{"formula": "amorphous In-Zn oxide (In:Zn = 1:1)", "case": "defect-free, quenched sample 7", "xc": "HSE06 ΔSCF on r²SCAN geometries", "remark": "such values missed their lab check; a learned potential made the glass", "change in the mean binding-energy difference O 1s less In 3d (relative to crystalline In2O3) [eV]": -0.11, "change in the mean binding-energy difference O 1s less Zn 2p (relative to crystalline ZnO) [eV]": -0.43}
{"formula": "amorphous InGaZnO_x (In/Ga/Zn molar ratio 1/1/4)", "case": "no defects introduced", "xc": "LAK ΔSCF on r²SCAN geometries", "remark": "such values missed their lab check; a learned potential made the glass", "change in the mean binding-energy difference O 1s less In 3d (relative to crystalline In2O3, highest of 6 quenched samples) [eV]": 0.19, "scatter (1σ) of the change in the mean binding-energy difference O 1s less In 3d (over 6 quenched samples) [eV]": 0.07, "change in the mean binding-energy difference O 1s less Zn 2p (relative to crystalline ZnO, mean over 6 quenched samples) [eV]": -0.28, "change in the mean binding-energy difference O 1s less Zn 2p (relative to crystalline ZnO, lowest of 6 quenched samples) [eV]": -0.39, "change in the mean binding-energy difference O 1s less Zn 2p (relative to crystalline ZnO, highest of 6 quenched samples) [eV]": -0.13, "scatter (1σ) of the change in the mean binding-energy difference O 1s less Zn 2p (over 6 quenched samples) [eV]": 0.1}